The reaction O-H* + Si(OH)(OtBu)3 → O-Si(OtBu)3* + H2O (Si(OH)(OtBu)3 = tris(tert-butoxy)(hydroxy)silane) on SiOCH model surface of methylated a-SiO2 (2.8 Si-CH3/nm², 1.4 OH/nm²) (1.45 nm² supercell, gas pressure 10 Pa) was studied in transition-state theory on ωB97M-V//r2SCAN+rVV10 (remark: r2SCAN+rVV10 missed its lab check on sticking probabilities; one patch of a glass that a learned potential made; the slab may have a lower form; with estimated vibrations), where its log10 of the first-order rate constant for reaction of the adsorbed species, in s⁻¹, at 250 °C equals -3.7.